Formula; Space group; Functional; Result
Ba1 Cu2 Mg1; R-3m; PBEsol; "C13 18.53 GPa; C33 57.52 GPa; C44 12.02 GPa; polycrystalline Poisson's ratio ν (Hill average) 0.323; longitudinal wave velocity of the polycrystalline aggregate 3.507 km s⁻¹; isotropic aggregate V_S 1.792 km s⁻¹"
Sn1 Ta2; I4/mmm; PBEsol; "C13 117.5 GPa; C33 315.1 GPa; C44 98.85 GPa; polycrystalline Poisson's ratio ν (Hill average) 0.284; longitudinal wave velocity of the polycrystalline aggregate 4.583 km s⁻¹; isotropic aggregate V_S 2.519 km s⁻¹"
In2 N3 Sc1; P-3m1; PBEsol; "C13 99.76 GPa; C33 356.2 GPa; C44 91.57 GPa; polycrystalline Poisson's ratio ν (Hill average) 0.258; longitudinal wave velocity of the polycrystalline aggregate 6.808 km s⁻¹; isotropic aggregate V_S 3.888 km s⁻¹"
Al1 La2 O6 Ru1; R-3; PBEsol; "C13 150.2 GPa; C33 274.5 GPa; C44 69.06 GPa; highest spin moment of any atom 0.603 μ_B; polycrystalline Poisson's ratio ν (Hill average) 0.361; longitudinal wave velocity of the polycrystalline aggregate 6.220 km s⁻¹"